{"compound": "Cu2O(100) with 5.6 bridging OH per nm² (a model of copper's native oxide) versus amorphous SiO2 with 4.1 OH per nm²", "system": "initial uptake of MoCl5 after the inhibitor butylphosphonic acid (100 Pa; a layer with a one-molecule gap in each cell wherever it stays), precursor at 10 Pa", "method": "transition-state theory on r2SCAN+rVV10 (no better than guessing on published processes)", "remark": "this method missed its lab check on sticking probabilities; first steps on ideal surfaces, not a film's selectivity; one patch of a glass that a learned potential made; the slab has a lower form; this approach missed its lab check on selectivity; uptake on oxidised Cu is rough", "log10 of the uptake rate on oxidised Cu over that on SiO2 (250 °C)": -9.3, "log10 of the uptake rate on oxidised Cu over that on SiO2 (400 °C)": -7.2, "log10 of the uptake rate on oxidised Cu over that on SiO2 (550 °C)": -5.9}
{"compound": "hydroxylated α-cristobalite SiO₂(101) (single silanols, 4.9 OH/nm²)", "system": "Ta atom (in C10H31N5Ta; bonded to 5 N, and to O of the surface) of reacted Ta(NMe2)5 (turned into C10H31N5Ta (with H from the slab, on O)), surface coverage 0.61 nm⁻²", "method": "PBEsol ΔSCF on r2SCAN+rVV10 geometries", "remark": "not checked against measurements; other products may be lower; less sure for a transition metal in a compound", "core-level Ta 4f7/2 binding-energy shift (relative to Ta bonded to 5 N in gaseous Ta(NMe2)5) [eV]": 0.95}
{"compound": "an O vacancy holding one H in amorphous In-Ga-Zn oxide (In:Ga:Zn = 5:1:6)", "method": "HISS", "remark": "a learned potential made the glass; not checked against measurements; leaves out sites that trap nothing; some of its traps are shallow in r2SCAN, and may ionise in a larger cell", "standard deviation over sites of the transition level (+1/-1) [eV]": 0.35, "standard deviation over sites of the transition level (+1/-1, after any downhill hop at each charge) [eV]": 0.34}
{"compound": "gaseous SnMe3(CH2tBu)", "system": "name: trimethyl(neopentyl)tin", "method": "r2SCAN-D4//ωB97X-D3(BJ)", "remark": "not checked against measurements", "vertical ionization energy [eV]": 8.63, "adiabatic ionization energy [eV]": 7.82}
{"compound": "Ga-Zn-O in the amorphous phase (Ga:Zn at. ratio 1:2)", "system": "Zn atom (neighbours O at 1.98, 2.03, 2.05, 2.12 and 2.27 Å; H at 1.72 Å; nearest metal Zn at 2.73 Å; 1.72 Å from the defect) at interstitial H (charge 0; as H on metal; nearest metals Zn at 1.7 Å, Ga at 1.9 Å, Ga at 2.7 Å, Zn at 2.9 Å and Ga at 2.9 Å)", "method": "LAK on r2SCAN geometries", "remark": "a learned potential made the glass; the structure isn't a minimum in HSE06; the isotropic part lacks core polarization; this form is never the stable one in HSE06", "isotropic ⁶⁷Zn hyperfine coupling [MHz]": -37.5, "principal ⁶⁷Zn hyperfine value (smallest in size) [MHz]": -20.1, "principal ⁶⁷Zn hyperfine value (middle in size) [MHz]": -40.3, "principal ⁶⁷Zn hyperfine value (largest in size) [MHz]": -52.2}
{"compound": "hydrogenated amorphous silicon carbonitride (a-SiCN:H, 39 at.% H, Si₃₆N₂₂C₂₈H₅₄ cell)", "system": "one NO molecule, bottleneck geometry for a single cell: centre to nearest atom of the empty glass 1.97 Å, shortest guest–glass separation N···H 2.09 Å", "method": "transition-state theory on r2SCAN+rVV10", "remark": "not checked against measurements; the glass is a bond-switching model; the search can miss sites where the gas takes an electron or reacts; uncertain by an order of magnitude or more; a real film may be far more permeable", "log10 of the permeability in mol/(m s Pa) (that cell's, dilute gas, 25 °C)": -18.3, "log10 of the permeability in mol/(m s Pa) (that cell's, dilute gas, 200 °C)": -17.2, "log10 of the permeability in mol/(m s Pa) (that cell's, dilute gas, 400 °C)": -16.5}
{"compound": "SH⁺ + SiH₂ + 2e⁻ fragmentation channel of gas-phase SiH₂(SH) under electron impact", "method": "r2SCAN-D4//ωB97X-D3(BJ)", "remark": "not checked against measurements", "thermochemical threshold energy at 0 K [eV]": 13.54}
{"compound": "Lu₄C₇", "space_group": "P2₁/c, monoclinic", "system": "r2SCAN-optimized geometry with lattice parameters a < c < b", "method": "DFT-r2SCAN", "remark": "its Fermi surface is small, so slight doping could change this greatly; it has a gap, or nearly one, in some functional, so may be no metal", "mean Fermi velocity [×10⁵ m/s]": 4.25}
{"compound": "electron-induced heterolytic cleavage ScI₂(OH) → ScI(OH)⁺ + I⁻ in the gas phase", "method": "CCSD(T)//ωB97X-D3(BJ)", "remark": "not checked against measurements", "thermochemical threshold energy at 0 K [eV]": 7.38}
{"compound": "uncovered (111) face of CoSi₂ with a terminal silicon–cobalt–silicon trilayer", "system": "Cl atom (in Cl2In; bonded to In) of reacted InCl3 (split into Cl2In (on Co and Si) and Cl (on Co and Si)), surface coverage 0.91 nm⁻²", "method": "r2SCAN+rVV10", "remark": "other products may be lower", "bond length Cl-In [Å]": 2.30, "height above the adsorbate-free surface's top heavy atom [Å]": 4.1}
{"compound": "antipolar Pbca polymorph of HfO₂ containing 3.12% yttrium in its cation sublattice and 1.56% fluorine in its anion sublattice", "system": "stress-free, Hf₃₁YO₆₃F SQS supercell, one configuration", "method": "HSE06 on r2SCAN+rVV10 geometries", "remark": "not checked against measurements", "calculated band gap (counting any defect levels) [eV]": 6.03}
{"compound": "an isolated pair of neutral As and Hg atoms", "system": "lowest electronic state found, relative to the separate atoms", "method": "scalar-relativistic LDA", "remark": "not checked against measurements", "interaction energy (2.4 Å apart) [eV]": -0.267, "interaction energy (2.6 Å apart) [eV]": -0.450, "interaction energy (2.8 Å apart) [eV]": -0.453}